tetragonal Zn2RuSc2(110) slab (I4/mmm), 4.5 Å film by HSE06 (remark: doubtful: it includes the strain energy of another functional's geometry) => surface energy 1.4 J/m²
orthorhombic Cd3Mg2Se2Te3(100) slab (Imm2), 6.7 Å film by r2SCAN (remark: doubtful: the cells may differ in a second way, such as a distortion that only some of them made, so their differences needn't come from the stated change) => electron affinity 3.7 eV
monoclinic RhMo5Nb6 (C2/m), neutral molybdenum vacancy (site 3 of 3), 24-atom cell by HSEsol => density of states within about 0.4 eV of the Fermi level 0.536 states/eV per atom
orthorhombic Al4NP2As (Pmm2) by r²SCAN-L => density of states within about 0.4 eV of the Fermi level 0.024 states/eV per atom
trigonal FeOsBaO6(11-20) slab (P312), 7.6 Å film by HSE06 => electron affinity 5.2 eV
monoclinic molybdenum diarsenide (MoAs2) (C2/m), (010) facet, 6.6 Å film by r2SCAN => mean distance to the nearest neighbour 2.546 Å, distance between the film's outermost nuclei 5.229 Å, shortest distance between two atoms 2.487 Å
tetragonal Rh9Nb2Sc (P4/mmm), neutral niobium antisite on the rhodium site (site 4 of 4), 48-atom cell by r2SCAN => mean outward shift of the defect site's first shell of neighbours 0.035 Å, largest shift of a host atom 0.237 Å
In2Ga2AsSb3 (P3m1) by r2SCAN => volume 30 Å³ per atom
Y5Pd2Ag (Fmmm), neutral Y vacancy (3-fold site), 32-atom cell by r²SCAN+SOC => density of states within about 0.4 eV of the Fermi level 1.018 states/eV per atom
trigonal Ga2V3TaC2(11-20) slab (P3m1), 7.4 Å film by HSE06 (remark: doubtful: it includes the strain energy of another functional's geometry) => surface energy 2.8 J/m²
tetragonal AlNi9Ta2 (P4/mmm) by r2SCAN => lattice constant a 3.613 Å, lattice constant c 10.74 Å
BaInBi4 (F-43m), Mg substituting for In, 1 in 4 by BEEF-vdW (remark: doubtful: it includes the strain energy of another functional's geometry) => substitution energy 0.6 eV
trigonal Zn2MgO3(10-10) slab (P-3m1), 10.4 Å film by LDA => electron affinity 5.6 eV
monoclinic Bi5Ga2Ba5 (C2/m) by PET-OMAD-S (machine-learned potential) => energy of formation -0.7 eV per atom
monoclinic indium germanate, platinum dopant on an indium site, 1 in 6 by r²SCAN+rVV10 => net spin moment of the cell 1 μB, largest spin moment on one atom 0.561 μB
Al3MoTi2, (100) film, about 8 Å thick (on the ordered crystal's own axes) by r2SCAN => work function 4.2 eV
orthorhombic Pt3FeY2Si4 (C222) by PBEsol => density of states within about 0.4 eV of the Fermi level 0.451 states/eV per atom
rhombohedral Sn4ZnRh2 (R-3m), neutral tin self-interstitial, 28-atom cell, from the pure elements by MACE-MPA-0 (machine-learned potential) => defect formation energy 0.9 eV
tetragonal UAsS (P4/nmm), neutral arsenic vacancy, 24-atom cell by HSE06 => density of states within about 0.4 eV of the Fermi level 0.347 states/eV per atom, spin polarisation near the Fermi level 41.07 %, largest spin moment on one atom 2.201 μB
CdZnS2 (Pmc21), (010) surface, 20.6 Å film by PBEsol => surface energy 0.4 J/m²
trigonal Mg2SrF6 (P-31m), copper dopant on a magnesium site, 1 in 6 by HSE06 => calculated widest gap near the Fermi level 4.613 eV, calculated gap between filled and empty levels 4.613 eV, net spin moment of the cell 1 μB, largest spin moment on one atom 0.841 μB
monoclinic GaIn2Sb3 (C2/m) by PBEsol => density of states within about 0.4 eV of the Fermi level 0.383 states/eV per atom, shear modulus (Hill average) 19.50 GPa, Young's modulus (Hill average) 51.22 GPa, Poisson's ratio (Hill average) 0.313, longitudinal speed of sound in a polycrystal 3.166 km/s, transverse speed of sound in a polycrystal 1.651 km/s
CrMnAl2 (P4mm), (110) surface, 10.2 Å film by HSEsol => density of states within about 0.2 eV of the Fermi level 0.339 states/eV per atom
monoclinic aluminum antimonate (AlSbO4) (C2/m) by HSE06 => calculated band gap 4.2 eV